We ran r2SCAN, harmonic on KMgBi in P4/nmm, tetragonal (element: K) and found that its r2SCAN frequency of the lowest optical mode at Γ (imaginary modes shown as negative) is 58 1/cm, its highest Γ-point phonon frequency without LO-TO splitting (r2SCAN) is 252 1/cm, its ω_min at cell-doubling q-points (r2SCAN, negative if imaginary) is 20 1/cm, its frequency of the leading phonon instability in r²SCAN (negative, 0 if no mode is unstable) is 0 1/cm, its highest r2SCAN phonon frequency is 256 1/cm and its mode-averaged phonon frequency ω_avg from the r2SCAN meta-GGA is 122 1/cm.